Calculated properties

Crystal	System	Theory	Remark	Energy of substitutional Hf relative to the lowest-energy Hf configuration there [eV]
Hf diffusion along the coincidence interface of Rh(111) with O-terminated α-quartz SiO2(0001)	matched at 13:4 surface cells, rotated by 13.9°, SiO2 strained by -1.5% and -1.5%	r²SCAN	this method missed its lab check; an idealized interface	0.00